crystal & space group & case & theory & remark & engineering tensile strain at the peak stress [%] \\
\hline
cubic beryllium telluride (BeTe) & F-43m, No. 216 & under uniaxial tension along [110], all other stress components relaxed & RPBE & not checked against measurements & 25 \\
CdTe & F-43m & in tension along [210], other stresses relaxed & DFT-PBEsol & not checked against measurements & 22.5 \\
hexagonal tantalum(III) nitride (TaN) & P-62m, No. 189 & ε polymorph, pulled along [10-10] with the five other stress components held at zero & RPBE & not checked against measurements & 20 \\
cubic boron monophosphide (BP) & F-43m, No. 216 & under uniaxial tension along [110], all other stress components relaxed & DFT-PBEsol & not checked against measurements; in r2SCAN an instability sets in before the peak & 30 \\